Simulation summary

TiSrNa₂Se₄ (space group Fddd, #70) by GGA-PBE => density 3.70 g/cm³, cohesive energy 3.79 eV/atom
barium monoferrite (space group C2, #5) by GGA-PBE => density 4.51 g/cm³, energy above competing phases 10 meV/atom, cohesive energy 5.31 eV/atom; vs measured: BaFe2O4 (hexagonal, P63/mmc): density = 4.78 g/cm³ (298 K, X-ray)
Mo₃LiTe₃ (space group P6₃/m, #176) by r²SCAN => density 6.70 g/cm³, cohesive energy 4.06 eV/atom
AuAgS (space group Pbcm, #57) by r2SCAN+rVV10 => density 8.57 g/cm³, cohesive energy 3.43 eV/atom; vs measured: AuAgS (petrovskaite): density = 9.44 g/cm³ (X-ray density)
manganese antimony telluride (space group R3̄m, #166) by r2SCAN+rVV10 => density 6.29 g/cm³, energy above competing phases 4 meV/atom, cohesive energy 2.97 eV/atom
GdZnON (space group R-3m) by r2SCAN+rVV10 => density 8.04 g/cm³, energy above competing phases 31 meV/atom, cohesive energy 5.28 eV/atom
La₆Ge₃I₅ (space group C2/m, #12) by GGA-PBE => density 5.34 g/cm³, energy above competing phases -13 meV/atom, cohesive energy 4.34 eV/atom, states at Fermi level 0.25 per eV per atom
CuNa₂SiO₄ (space group Pc, #7) by r²SCAN => density 3.42 g/cm³, cohesive energy 4.78 eV/atom
GaSc₂MnO₆ (space group P6̄m2, #187) by r²SCAN => density 4.69 g/cm³, energy above competing phases 27 meV/atom, cohesive energy 6.07 eV/atom
CuScSi (space group P6̄2m, #189) by GGA-PBE => density 4.83 g/cm³, energy above competing phases -57 meV/atom, cohesive energy 4.74 eV/atom, states at Fermi level 0.18 per eV per atom; vs measured: density = 4.85 g/cm³ (Fe2P type, X-ray density, X-ray powder diffraction)
zircon-type thorium germanate by r²SCAN => density 7.07 g/cm³, energy above competing phases -4 meV/atom, cohesive energy 6.51 eV/atom; vs measured: density = 7.08 g/cm³ (zircon (β), directly measured density)
Na2Co3Ni9As7 (space group P-6) by r²SCAN => density 7.53 g/cm³, energy above competing phases 18 meV/atom, cohesive energy 4.03 eV/atom, states at Fermi level 0.48 per eV per atom
Mo₅Ti₅Ge₂B₄ (space group Cm, #8) by GGA-PBE => density 7.15 g/cm³, energy above competing phases 3 meV/atom, cohesive energy 6.28 eV/atom, states at Fermi level 0.44 per eV per atom
aluminum phosphide (space group Cmc2₁, #36) by r²SCAN => density 2.17 g/cm³, energy above competing phases 118 meV/atom, cohesive energy 4.12 eV/atom; vs measured: AlP (sphalerite, F-43m): density = 2.36 g/cm³ (X-ray density); AlP (zincblende, F-43m): cohesive energy = 198 kcal/mol
CsCl-type potassium iodide by GGA-PBE => density 3.37 g/cm³, energy above competing phases 70 meV/atom, cohesive energy 2.52 eV/atom; vs measured: KI (Fm-3m): density = 3.133 g/cm³ (273 K), cohesive energy = 125.1 kcal/mol
AlCu₄K₄F₁₅ (space group P1̄, #2) by r²SCAN => density 3.80 g/cm³, energy above competing phases 20 meV/atom, cohesive energy 4.11 eV/atom